{"formula": "amorphous InGaZnO4 (cooled at 270 K/ps)", "case": "O atom (bonded to 3 In and 1 Ga; 2.96 Å from the defect) at interstitial H (charge -1; as H on metal; nearest metals Zn at 1.7 Å, In at 1.8 Å, Ga at 3.0 Å, Zn at 3.0 Å and Ga at 3.5 Å)", "xc": "r2SCAN meta-GGA", "remark": "such values missed their lab check; a learned potential made the glass; usually not the lowest form at this charge", "NQCC C_Q for ¹⁷O [MHz]": -2.47, "quadrupolar asymmetry parameter η_Q": 0.72}
{"formula": "amorphous In-Ga-Zn oxide (In:Ga:Zn = 3:1:1)", "case": "O atom (bonded to 3 In and 1 Ga; 3.24 Å from the defect) at interstitial H (charge -1; as a hydroxyl; nearest metals In at 2.4 Å, In at 2.5 Å, In at 2.9 Å, Ga at 2.9 Å and Ga at 3.3 Å)", "xc": "r2SCAN meta-GGA", "remark": "such values missed their lab check; a learned potential made the glass; metals trap two of the electrons, and in HSE06 such forms are almost never as stable as charge +1", "NQCC C_Q for ¹⁷O [MHz]": 2.98, "quadrupolar asymmetry parameter η_Q": 0.32}
{"formula": "non-crystalline In-Zn oxide of metal composition In:Zn = 1:3", "case": "O atom (bonded to 2 In and 2 Zn at 2.07 to 2.24 Å), melt-quench model no. 2, without defects", "xc": "r2SCAN meta-GGA", "remark": "such values missed their lab check; a learned potential made the glass", "NQCC C_Q for ¹⁷O [MHz]": -1.90, "quadrupolar asymmetry parameter η_Q": 0.86}
{"formula": "amorphous In-Ga-Zn oxide (In:Ga:Zn = 2:1:1)", "case": "O atom (bonded to 2 In and 2 Zn; to 2 In and 1 Zn without the defect; 3.32 Å from the defect) at interstitial H (charge -1; as a hydroxyl; nearest metals In at 2.5 Å, In at 2.7 Å, Zn at 2.8 Å, Zn at 2.8 Å and In at 2.9 Å)", "xc": "LAK on r2SCAN geometries", "remark": "such values missed their lab check; a learned potential made the glass; the structure isn't a minimum in HSE06; metals trap two of the electrons, and in HSE06 such forms are almost never as stable as charge +1; includes a lasting rearrangement of the glass", "NQCC C_Q for ¹⁷O [MHz]": -1.61}